First-principles data

Within r2SCAN, a Zn atom (bonded to 4 O; 3.48 Å from the defect) at interstitial H (charge -1; as H on metal; nearest metals Ga at 1.8 Å, In at 2.0 Å, Ga at 2.9 Å, In at 2.9 Å and In at 3.0 Å) in non-crystalline InGaZnO4 (remark: such values missed their lab check; a learned potential made the glass; usually not the lowest form at this charge) is found to have a ⁶⁷Zn quadrupolar coupling constant C_Q of -25.6 MHz and an asymmetry parameter of the nuclear quadrupole interaction of 0.73.

Within HSE06 on r2SCAN geometries, a Zn atom (bonded to 5 O at 1.96 to 2.32 Å) in In-Ga-Zn oxide (amorphous, 1:1:2 metal atomic ratio) (defect-free quenched configuration #4) (remark: such values missed their lab check; a learned potential made the glass) is found to have a ⁶⁷Zn quadrupolar coupling constant C_Q of -8.3 MHz.